DFT results

- InAuAg2Sr (Imm2): r2SCAN meta-GGA elastic stiffness C44 21.2 GPa, elastic stiffness C55 20.7 GPa, elastic stiffness C66 18.1 GPa
- SrCeCuSe2S (Cmcm): r²SCAN+rVV10 nearest-neighbour Cu–S distance 2.44 Å, nearest-neighbour Cu–Se distance 2.45 Å, nearest-neighbour Ce–S distance 2.83 Å, nearest-neighbour Sr–S distance 3.03 Å